{"compound": "atomic Si adsorbed on Si-terminated Mo3Si(110) precovered with 5.9 O per nm²", "system": "1.35 nm² surface supercell", "method": "rev-vdW-DF2", "remark": "this method missed its lab check on clean surfaces", "formation energy relative to SiH4(g) and H2(g) [eV]": -0.34, "adsorption energy difference from the bare surface (positive if weaker) [eV]": 0.23}
{"compound": "a free-standing (011) film of 8 cation layers cut from non-polar orthorhombic (Pbcn) HfO2", "system": "indexed on a 4.9 × 5.7 × 5.2 Å cell, with 2 H2O taken up on each face per 38 Å² cell", "method": "r²SCAN+rVV10", "remark": "not checked against measurements; sensitive to the arrangement of H", "average net cation charge from Bader analysis in cation layer 7, counted from the termination with the higher vacuum level [e]": 2.67, "average net cation charge from Bader analysis in cation layer 8, counted from the termination with the higher vacuum level [e]": 2.64}
{"compound": "amorphous In-Zn oxide (In:Zn = 1:2)", "system": "O atom (bonded to 2 In and 2 Zn at 1.98 to 2.24 Å), defect-free, quenched sample 6", "method": "r²SCAN with semicore states", "remark": "such values missed their lab check; a learned potential made the glass", "C_Q(¹⁷O) [MHz]": 2.39}
{"compound": "c-Si", "system": "Te_Si–Se_Si pair, charge +1, spin 1/2, about C3v symmetry, nucleus: Se with 3 Si at 2.41 to 2.42 Å, part of the defect, 2.41 Å from the atom with the most spin", "method": "PBEsol on HSE06 geometries", "remark": "probably depends on the cell's size; sensitive to the k-mesh; the isotropic part lacks core polarization; in a test radical the isotropic part was over 25% off the all-electron value", "⁷⁷Se isotropic hyperfine constant a_iso [MHz]": 590, "uniaxial hyperfine parameter (A∥ − A_iso)/2 of selenium-77 [MHz]": 10.9}
{"compound": "a shorted capacitor of polar (Pca21) ZrO2 (001) between W(110) electrodes", "system": "8 cation planes thick, bcc W strained to fit the film, abrupt single-domain model, polarization counted from cubic fluorite, with 1/2 O removed for each outermost cation at its top interface, polarized toward the top interface", "method": "r²SCAN+rVV10", "remark": "the same calculation in HSE06 missed its lab check", "electron injection barrier at the electrode from which the polarization points away [eV]": 1.53, "electron Schottky barrier height with polarization pointing toward the interface [eV]": 1.34, "Φp (P pointing away from the interface) [eV]": 2.89, "p-type Schottky barrier with polarisation pointing towards the interface [eV]": 3.08}
{"compound": "amorphous In-Ga mixed oxide with a molar In-to-Ga ratio of 1:1", "system": "19 O atoms (those within 4 Å of the defect) at an O vacancy with one H 3.2 Å away (charge -1; as H on metal; the missing O was bonded to 3 In and 1 Ga; the metals nearest to the vacant site are Ga at 1.7 Å, In at 1.8 Å, In at 2.5 Å, Ga at 3.6 Å and Ga at 3.7 Å)", "method": "DFT-r2SCAN", "remark": "not checked against measurements; a learned potential made the glass; metals trap two of the electrons, and in HSE06 such forms are almost never as stable as charge +1; without the cell's charged background, about 0.2 eV higher per unit of positive charge", "mean O 1s binding energy shift in the initial-state approximation, relative to the same atoms without the defect [eV]": -0.04}
{"compound": "gas-phase reaction SiH2(OCH3)2 + H2 → SiH3OCH3 + CH3OH", "method": "r²SCAN-D4//ωB97X-D3(BJ)", "ΔH of reaction at 298 K [kJ/mol]": 109.6}
{"compound": "hydroxyl-terminated alpha-Al2O3(1-102) with 4.1 terminal and 4.1 bridging OH groups per square nanometer", "system": "Cl atom (in ClH2Si; bonded to Si) of reacted SiH2Cl2 (split into ClH2Si (on O) and Cl (on Al)), θ = 0.82 nm⁻²", "method": "r²SCAN ΔSCF on r²SCAN+rVV10 geometries", "remark": "its lab check passed, but had no case like this; other products may be lower", "BE(Cl 2p3/2) relative to E_vac of the surface prior to adsorption (single-line experimental calibration) [eV]": 205.98}